First-principles data

(112̄0) trigonal ordered Cd₀.₅Zn₀.₅S surface [P3m1], d_slab = 5.9 Å; DFT-PBEsol; specific surface energy 0.41 J/m^2
(110) zinc-blende gallium antimonide surface, d_slab = 8.8 Å; revPBE (remark: doubtful: it includes the strain energy of another functional's geometry); specific surface energy 0.36 J/m^2
ZrTiO4 [P21212], (001) surface, 11.4 Å film; PBE+U (remark: doubtful: it includes the strain energy of another functional's geometry); specific surface energy 2.18 J/m^2
TaW [Cmmm], (100) surface, 9.6 Å film; DFT-r2SCAN; specific surface energy 3.75 J/m^2
(101̄0) hcp elemental silver surface, d_slab = 7.4 Å; DFT-PBEsol; specific surface energy 1.03 J/m^2; vs experimental value: Ag (Fm-3m): mean surface energy = 1.14 J/m² (crystal-vapour)
monoclinic zinc metasilicate (ZnSiO₃) [C2/m], (001) slab, d_slab = 22.1 Å; WC (remark: doubtful: it includes the strain energy of another functional's geometry); specific surface energy 0.87 J/m^2
Si2CGe [P-4m2], (100) surface, 15.6 Å film; PET-MAD-S 1.6 (machine-learned potential); specific surface energy 0.80 J/m^2
vanadium dioxide(R), (100) slab, d_slab = 4.5 Å; CHGNet 0.3.0 (machine-learned potential); specific surface energy 0.50 J/m^2
(112̄0) rhombohedral BeGeAs₂ surface [R3m], d_slab = 5.8 Å; RPBE (remark: doubtful: it includes the strain energy of another functional's geometry); specific surface energy 0.60 J/m^2
(112̄0) rhombohedral AuSbTe₂ surface [R3m], d_slab = 6.2 Å; DFT-PBEsol; specific surface energy 0.42 J/m^2
(110) zinc-blende ZnSe surface [F4̄3m], d_slab = 10.0 Å; DFT-PBEsol; specific surface energy 0.42 J/m^2; vs experimental value: surface energy = 0.6 J/m² ((110) face, fracture energy, fracture experiments)
(112̄0) rhombohedral AgInAsI surface [R3m], d_slab = 8.6 Å; DFT (LDA); specific surface energy 0.39 J/m^2
(010) orthorhombic ordered Ge₀.₅Si₀.₅O₂ surface [Cmmm], d_slab = 15.3 Å; MACE-MPA-0 (machine-learned potential); specific surface energy 1.01 J/m^2
(112̄0) trigonal SrAl₂Si₂ surface [P3̄m1], d_slab = 6.3 Å; DFT-PBEsol; specific surface energy 0.95 J/m^2
TlBiTe2 [R-3m], (11-20) surface, 6.7 Å film; PET-OMat-S (machine-learned potential); specific surface energy 0.37 J/m^2
monoclinic palladium diantimonide (PdSb₂) [C2/c], (001) slab, d_slab = 12.0 Å; MACE-MPA-0 (machine-learned potential); specific surface energy 0.56 J/m^2
(100) tetragonal ordered SrZr₀.₅Ti₀.₅O₃ surface [I4/m], d_slab = 5.7 Å; rigid-ion Morse (force field); specific surface energy 1.52 J/m^2
(100) tetragonal CaLaAlO₄ surface [I4mm], d_slab = 7.4 Å; DFT-r2SCAN; specific surface energy 1.36 J/m^2
L11 NiCu [R-3m], (10-10) surface, 5.0 Å film; DFT-PBEsol; specific surface energy 2.34 J/m^2
(010) monoclinic ordered Hf₀.₅Ti₀.₅S₂ surface [Pc], d_slab = 6.2 Å; revPBE (remark: doubtful: it includes the strain energy of another functional's geometry); specific surface energy 0.04 J/m^2
orthorhombic indium(I) iodide (InI) [Cmcm], (010) slab, d_slab = 12.5 Å; DFT-PBEsol; specific surface energy 0.14 J/m^2
In2CS [R3m], (11-20) surface, 5.8 Å film; MACE-MPA-0 (machine-learned potential); specific surface energy 0.62 J/m^2
trigonal stannic oxide (SnO₂) [P3₂21], (0001) slab, d_slab = 14.6 Å; DFT-PBEsol; specific surface energy 0.56 J/m^2
quartz (silicon dioxide) [P3₂21], (0001) slab, d_slab = 10.9 Å; DFT-r2SCAN; specific surface energy 2.59 J/m^2; vs experimental value: SiO2 (quartz, P3121): mean surface energy = 0.78 J/m² (powder)